Calculations on the band of the Si-O stretch of OH bonded to Hf and Si (one mode per cell) at the reacting site after the step O-Hf(OMe)3* + H2O → O-Hf(OH)(OMe)2* + MeOH (earlier: Hf(OMe)4 monomer binds at O-H and loses OMe as MeOH) on α-cristobalite SiO2(101) with 4.9 single silanols per nm² (1.6 nm² cell) with DFT-PBEsol (remark: not checked against measurements; the product may have lower forms) yield an infrared band strength per cell for out-of-plane polarisation of 53 km/mol.